Simulation summary

Crystal  Space group  Method  Remark  Formation energy referenced to the Pm$\bar{3}$m phases of CsCdCl$_3$ and CsHgCl$_3$ [meV atom⁻¹]
Cs$_2$CdHgCl$_6$  Fm$\bar{3}$m  PET-MAD-S 1.6 (machine-learned potential)  doubtful: the cell and its end members may not have kept one structure  1.524